{"formula": "a Si dangling bond (backed by two O and one Si) with P in place of the Si near the interface of SiO2 on Si(110)", "case": "1.4 Å into the amorphous SiO2 from interface 1", "xc": "HISS", "remark": "one site in one model; not checked against measurements", "passivation reaction energy (negative if exothermic) exchanging atoms with black P and Si (Fermi level at mid-gap of Si) [eV]": 0.64}